tetragonal ZrTa3C4 in I4/mmm; r2SCAN; reflectance at a wavelength of 450 nm 25 %; reflectance at a wavelength of 550 nm 38 %; reflectance at a wavelength of 633 nm 59 %; reflectance at a wavelength of 650 nm 63 %
orthorhombic Y3RhPt2Ga2Sn in Amm2; r2SCAN; Sn 5p orbital occupancy per atom 2.8; Sn 5p-band center vs. EF (occupied states) -2.98 eV
Ba2Pd3InSb4 in P-4m2; r²SCAN+rVV10; L* (CIELAB colour) 71; a* value 1; b* coordinate in CIELAB colour space 2; colour coordinate C* (CIELAB) 2
monoclinic BaCu2Zn2 in C2/c; r2SCAN; Im ε_inter at ħω = 0.5 eV 89; Im ε_inter at ħω = 0.75 eV 52; Im ε_inter at ħω = 1 eV 31; Im ε_inter at ħω = 1.25 eV 23; Im ε_inter at ħω = 1.5 eV 20; Im ε_inter at ħω = 2 eV 12
rhombohedral Ni3Cu2 in R-3m; r2SCAN; Im ε_inter at ħω = 0.5 eV 64; Im ε_inter at ħω = 0.75 eV 41; Im ε_inter at ħω = 1 eV 30; Im ε_inter at ħω = 1.25 eV 27; Im ε_inter at ħω = 1.5 eV 23; Im ε_inter at ħω = 2 eV 18
triclinic C10H24Mn2O14 in P-1; r²SCAN+rVV10; mean atomic volume 8.6 Å3/atom
ThNAt in P4/nmm; r²SCAN+rVV10; energy above the hull (EAH) 0.0 meV atom⁻¹; calculated density 9.21 g/cc; formation energy E_f calculated with spin–orbit coupling (SOC) -1.867 eV/atom
monoclinic Sr2CaPuO6 in P2_1/c; r2SCAN; electron effective mass for density of states calculations 13 m_0; effective density of states in the conduction band at 300 K 1.2e+21 per cm³; energy separation to the next conduction band of the same spin 0.00 eV; energy of the opposite-spin conduction band minimum above the CBM 0.60 eV; hole effective mass 5.8 m_0; valence-band density-of-states effective mass 4.6 m_0
orthorhombic KH5 in Imm2; r²SCAN shifted to the HSE06 gap; refractive index at 589 nm for light polarized along a 1.66; index of refraction for b-polarized light (589 nm) 1.52; nc(589 nm) 1.71
triclinic RbHg2F8 in P-1; r2SCAN; plasma frequency 1.26 eV; rms band velocity at the Fermi level 1.64 ×10⁵ m/s; ρ0 × λ 52.4 ×10⁻¹⁶ Ω m²; smallest principal plasma frequency 0.07 eV; ħω_p (max) 2.18 eV; ρλ product along the best axis 17.6 ×10⁻¹⁶ Ω m²
monoclinic Sb2OTe2 in C2/m, Mössbauer signal from 121Sb nuclei; r²SCAN+rVV10; mean IS (vs. InSb) -5.11 mm/s
Ba2Ag3Au in Fmmm; r2SCAN; second-order elastic constant C44 15.4 GPa; second-order elastic constant C55 19.1 GPa; second-order elastic constant C66 19.3 GPa
orthorhombic Sr2Ca3Mg3 in Immm; r2SCAN; worst-axis resistivity scaling figure of merit ρ0 × λ 48.0 ×10⁻¹⁶ Ω m²; transport spin polarization 11 %
Co6Sn5B2 in P-62m; r2SCAN; cobalt 3d density of states at the Fermi energy per eV per cobalt atom 0.47; tin 5s density of states at the Fermi energy per eV per tin atom 0.036; tin 5p density of states at the Fermi energy per eV per tin atom 0.13; boron 2p density of states at the Fermi energy per eV per boron atom 0.075
monoclinic AgCuP2O6 in C2/c; r²SCAN + spin-orbit coupling; valence-band spin splitting 0.00 meV; spin-splitting parameter α of the valence band 0.00 eV Å; spin splitting of the conduction band 0.00 meV; SOC-induced spin-splitting parameter α (conduction band) 0.00 eV Å
rhombohedral Ba2Mg12Ag5 in R-3m; r2SCAN; Mg–Ag nearest-neighbor distance 2.83 Å; nearest-neighbour Ag–Ag distance 2.87 Å; Ba–Mg nearest-neighbor distance 3.66 Å
monoclinic RbSc5Te8 in C2/m; r²SCAN+rVV10; electron effective mass for density of states calculations 1.9 m_0; effective density of states in the conduction band at 300 K 6.3e+19 per cm³; energy distance from the lowest conduction band to the next 0.22 eV; hole effective mass 0.33 m_0; valence-band density-of-states effective mass 0.42 m_0; NV (300 K) 6.7e+18 per cm³
RbAuO in I4/mmm; r2SCAN; Bader partial charge averaged over Rb sites 0.83 e; Bader partial charge averaged over Au sites 0.22 e; Bader partial charge averaged over O sites -1.05 e
triclinic PdTe2Se in P-1; r²SCAN+rVV10; DOS at EF 0.31 per eV per atom
Y8PtAs3Se4 in R-3m; r2SCAN; bulk modulus 72.6 GPa
Ag4GaSn in Imma; r2SCAN; unscreened free-electron (Drude) plasma energy 5.45 eV; smallest principal Drude plasma energy ħω_p 4.55 eV; lowest volume plasmon energy Ep 10.44 eV; plasmonic figure of merit −ε′/ε″ at 633 nm 0.52; opaque-surface solar absorptance α_sol 27 %; fraction of daylight transmitted by a 10-nm-thick film 21 %
Y2CuS4 in P21/m; r2SCAN; Bader partial charge averaged over Y sites 2.03 e; Bader partial charge averaged over Cu sites 0.48 e; Bader partial charge averaged over S sites -1.13 e
rhombohedral Li3CrH6 in R-3c; r2SCAN; mean atomic volume 9.0 Å3/atom
monoclinic KSnI2Br in P2_1/m; r²SCAN+rVV10; mean atomic volume 41.1 Å3/atom
Ce3WN6 in Cmc21; r²SCAN + spin-orbit coupling; valence-band spin splitting 20 meV; spin splitting of the conduction band 29 meV
orthorhombic KTb2CuS4 in Cmcm; r²SCAN shifted to the HSE06 gap; refractive index at 589 nm for light polarized along a 2.53; index of refraction for b-polarized light (589 nm) 2.45; nc(589 nm) 2.61
monoclinic Li2V(CO3)(PO4) in P2_1; HSE06; calculated E_gap 3.40 eV
monoclinic Li4CuPu3Se8 in C2/m; r2SCAN; enthalpy of formation -1.44 eV/atom
monoclinic As2Se2S in C2/m; r²SCAN+rVV10; second-order elastic constant C11 26.5 GPa; second-order elastic constant C12 12.1 GPa; second-order elastic constant C13 7.8 GPa; second-order elastic constant C22 113 GPa; second-order elastic constant C23 25.4 GPa; second-order elastic constant C33 44.1 GPa
tetragonal KBaOsO4 in I4mm; r2SCAN; K 3p orbital occupancy per atom 5.9; centre of gravity of the occupied K 3p states with respect to the top of the valence band -12.92 eV; Ba 5p orbital occupancy per atom 5.9; centre of gravity of the occupied Ba 5p states with respect to the top of the valence band -11.83 eV; Os 5d orbital occupancy per atom 5.3; centre of gravity of the occupied Os 5d states with respect to the top of the valence band -4.47 eV
trigonal LaAlGe2 in P-3m1; r2SCAN; K0 71 GPa
tetragonal Y2Ni3PdAs4 in P-4m2; r2SCAN; plasma frequency 3.90 eV; rms band velocity at the Fermi level 5.41 ×10⁵ m/s; ρ0 × λ 18.5 ×10⁻¹⁶ Ω m²; smallest principal plasma frequency 3.04 eV; ħω_p (max) 4.26 eV; ρλ product along the best axis 15.0 ×10⁻¹⁶ Ω m²